{"compound": "orthorhombic La3ScIn2", "space_group": "Cmmm", "method": "r2SCAN", "mean Bader charge (La) [e]": 0.92, "mean Bader charge (Sc) [e]": 0.62, "mean Bader charge (In) [e]": -1.69}
{"compound": "monoclinic CuZrTe2", "space_group": "P2_1/m", "method": "r2SCAN+rVV10", "formation energy [eV per atom]": -0.70}
{"compound": "orthorhombic La5YCu6", "space_group": "Immm", "method": "r2SCAN", "formation energy [eV per atom]": -0.13}
{"compound": "orthorhombic Cr3Mn3B8", "space_group": "Pmm2", "method": "r2SCAN", "log moment slope with log volume": 2.86, "hydrostatic bulk modulus [GPa]": 230}